Simulation summary

PBE+D3 predicts that ordered Cd0.5Hg0.5Te (P-4m2) has a mixing enthalpy with respect to F-43m HgTe and F-43m CdTe of 4.286 meV/atom.